DFT results

| crystal | symmetry | method | result |
|---|---|---|---|
| monoclinic ordered Sn₀.₂₅Si₀.₇₅ | P2₁/m | r2SCAN | density 3.619 g/cm³; mean distance to the nearest neighbour 2.419 Å; lattice constant a 7.044 Å; lattice constant b 3.984 Å; lattice constant c 13.28 Å; β of the conventional cell 90.54 ° |
| NiSb3 | Im-3 | SevenNet-0 (machine-learned potential) | volume 24.6 Å³/atom |